Computed values

When an O vacancy near the interface of amorphous SiO2 on amorphous InGaZnO4 (model 2) (0.4 Å into the amorphous SiO2 from interface 1) is calculated with HSE (remark: one site in one model; shallow levels aren't counted; includes a wider rearrangement of the stack), the stable charge state at the a-InGaZnO4 VBM is 2 e and the stable charge state with the Fermi level at the conduction band minimum of a-InGaZnO4 is 0.00 e.

When near-interfacial V_O defect with one N atom added, a-Al2O3 on a-InGaZnO4 (2.0 Å into the amorphous Al2O3 from interface 1) is calculated with HISS (remark: one site in one model; shallow levels aren't counted; includes a wider rearrangement of the stack), the stable charge state at the a-InGaZnO4 VBM is 3 e and the stable charge state with the Fermi level at the conduction band minimum of a-InGaZnO4 is -1 e.